Calculated properties

* orthorhombic Ni₄YSi (Cmmm), relaxed using the r2SCAN functional, c the shortest axis and b the longest: HSE06 + Boltzmann transport with a constant relaxation time (remark: the same calculation in r2SCAN missed its lab check on Hall coefficients for a constant mean free path) ordinary weak-field Hall coefficient at 295 K (negative if electron-like) (field along a) 0.190 ×10⁻¹⁰ m³/C, ordinary weak-field Hall coefficient at 295 K (negative if electron-like) (field along b) 0.312 ×10⁻¹⁰ m³/C, ordinary weak-field Hall coefficient at 295 K (negative if electron-like) (field along c) -0.698 ×10⁻¹⁰ m³/C, ordinary weak-field Hall coefficient at 295 K (negative if electron-like) (averaged over directions) -0.065 ×10⁻¹⁰ m³/C
* GaN (P63mc), wurtzite structure, under a constant hydrostatic tension of 2 GPa, in tension along [2-1-10], other stresses relaxed, stress and strain counted from the hydrostatic state: r2SCAN volume change (at 15% tensile strain) 6.6 %, volume change (at 17.5% tensile strain) 7.5 %, volume change (at 20% tensile strain) 8.1 %, volume change (at 22.5% tensile strain) 8.7 %, volume change (at 25% tensile strain) 9.0 %, volume change (at 27.5% tensile strain) 8.7 %
* gaseous BO2, name: boron dioxide: B2GP-PLYP-D3(BJ)//ωB97X-D3(BJ) adiabatic electron affinity 4.48 eV
* amorphous form of InGaZnO₄, O atom (bonded to 1 In, 1 Ga and 2 Zn; 3.07 Å from the defect) at an O vacancy (charge +2; the missing O was bonded to 1 In, 2 Ga and 1 Zn; nearest metals Ga at 2.3 Å, In at 2.4 Å, Ga at 2.5 Å, Ga at 2.8 Å and Zn at 2.9 Å): r2SCAN (remark: such values missed their lab check; a learned potential made the glass) quadrupole coupling C_Q of ¹⁷O 3.08 MHz, field-gradient asymmetry η 0.13
* gaseous Ta(NtBu)(NMe2)3⁻, doublet, anion of: (tert-butylimido)tris(dimethylamido)tantalum: ωB97X-D3(BJ) (remark: the ion is at best metastable) shortest Ta-N distance (center to ligand) 1.825 Å, longest Ta-N distance (center to ligand) 2.090 Å, smallest N-Ta-N angle 89 degrees, largest N-Ta-N angle 124 degrees
* HBr-adsorbed bixbyite In₂O₃(111) (5.1 HBr/nm², initially bare), lateral cell area of 1.78 nm²: RPBE//r²SCAN+rVV10 (remark: a rebuilt layer, which a real surface needn't reach) shift of the vacuum level from the unmodified surface (against the potential deep in the slab) 1.18 eV
* a-InGaZnO (In:Ga:Zn = 1:2:1), O vacancy (charge +1; the missing O was bonded to 2 Ga and 1 Zn; nearest metals Ga at 1.9 Å, Zn at 1.9 Å, Ga at 1.9 Å, Ga at 3.1 Å and Ga at 3.3 Å): HSE06 on r²SCAN geometries (remark: not checked against measurements; a learned potential made the glass; the structure isn't a minimum in HSE06; this form is never the stable one in HSE06) standard deviation of the whole ESR pattern from In, Ga and H hyperfine splittings 39.2 mT, standard deviation of the whole ESR pattern from In, Ga and H hyperfine splittings (without the nucleus that adds most) 19.5 mT, participation ratio of the spin (as a share of a cell of about 170 atoms) 0.060
* gaseous ZnEt2(thf), name: diethyl(tetrahydrofuran)zinc: ωB97M-V//ωB97X-D3(BJ) (remark: not checked against measurements; the ion is at best metastable) anion vertical detachment energy (the anion is in loosely held pieces) 0.26 eV